When VTaO4 in I41md is calculated with PBE+U, the magnetic moment per atom is 0.33 μB/atom. We ran DFT (PBE) on the In-Ga-Bi compound InGaBi2 in R3m, No. 160 and found that its atomic volume is 37.2 Å³/atom.